{"formula": "Mg2Pb", "sg": "P-3m1", "case": "(10-10) surface, 14.7 Å film", "xc": "DFT (PBEsol)", "workfunction [eV]": 3.8}
{"formula": "(100)-oriented PtRu2GaAl2 surface", "sg": "Cmmm", "case": "t_film = 8.5 Å", "xc": "DFT (PBEsol)", "workfunction [eV]": 4.9}
{"formula": "(11-20)-oriented W2MoTaN4 surface", "sg": "P3m1", "case": "t_film = 4.3 Å", "xc": "DFT (PBEsol)", "workfunction [eV]": 4.3}
{"formula": "(100)-oriented Hf3Ge2 surface", "sg": "P4/mbm", "case": "t_film = 10.6 Å", "xc": "rev-vdW-DF2", "workfunction [eV]": 4.1}
{"formula": "(010)-oriented PdAuSn8 surface", "sg": "C222", "case": "t_film = 11.8 Å", "xc": "r2SCAN meta-GGA", "workfunction [eV]": 4.1}
{"formula": "Ge2SSe", "case": "aluminum-on-germanium substitution (next to 2 S and 1 Se) in a sheet, Al doping level: 12.5%", "xc": "LAK", "remark": "doubtful", "workfunction [eV]": 3.1}
{"formula": "(100)-oriented WP2 surface", "sg": "C2/m", "case": "t_film = 7.4 Å", "xc": "r2SCAN meta-GGA", "workfunction [eV]": 4.8}
{"formula": "CV2", "case": "slab cut parallel to the (10-10) plane, ≈10 Å thick, V → Ta substitution at the outermost V sites", "xc": "DFT (PBEsol)", "workfunction [eV]": 3.8}
{"formula": "(10-10)-oriented TiMoN2 surface", "sg": "P-3m1", "case": "t_film = 12.2 Å", "xc": "DFT (PBE)", "workfunction [eV]": 4.1}
{"formula": "(100)-oriented TiNbO4 surface", "sg": "I-4m2", "case": "t_film = 7.9 Å", "xc": "WC", "workfunction [eV]": 3.8}
{"formula": "(11-20)-oriented TaNbC2 surface", "sg": "P-6m2", "case": "t_film = 5.5 Å", "xc": "PBEsol+SOC", "workfunction [eV]": 4.1}
{"formula": "(11-20)-oriented ZnSnAsSb surface", "sg": "R3m", "case": "t_film = 6.4 Å", "xc": "DFT (PBEsol)", "workfunction [eV]": 4.9}
{"formula": "(11-20)-oriented CoAgAl surface", "sg": "P3m1", "case": "t_film = 5.6 Å", "xc": "DFT (PBE)", "workfunction [eV]": 4.2}
{"formula": "(10-10)-oriented RhCo surface", "sg": "R-3m", "case": "t_film = 3.8 Å", "xc": "DFT (PBE)", "workfunction [eV]": 4.7}
{"formula": "TiCoSi", "sg": "P-62m", "case": "(10-10) surface, 10.3 Å film", "xc": "DFT (PBEsol)", "workfunction [eV]": 3.9}
{"formula": "(10-11)-oriented Hf2N2Se surface", "sg": "P-3m1", "case": "t_film = 8.4 Å", "xc": "DFT (PBEsol)", "workfunction [eV]": 3.4}